DFT results

1. Sr2Mn2OSe2F2 in I4/mmm, As substituting for Se, 1 in 8: HSE (remark: doubtful) M_tot per cell 0.000 Bohr magnetons, highest spin moment of any atom 4.430 Bohr magnetons
2. IrCs₂FCl₅ in I4mm, no. 107, Fᵢ×, 36 atoms/cell: HSE M_tot per cell 3 Bohr magnetons, highest spin moment of any atom 0.598 Bohr magnetons